{"compound": "bare tungsten(110)", "system": "reaction Hf(NMe2)4 → C8H23HfN4* + H* (by C-H scission; Hf(NMe2)4 = tetrakis(dimethylamido)hafnium) at a full inhibitor layer of phenol (bound by phenol → C6H5O* + ½ H2; 2.7 per nm²), less one molecule per cell,, 1.48 nm² cell", "method": "r2SCAN+rVV10", "remark": "an unconfirmed saddle", "Bader charge of the reacting W atom at the transition state [e]": 0.10, "Bader charge of the reacting C atom at the transition state [e]": 0.54, "Bader charge of the reacting H atom at the transition state [e]": -0.36}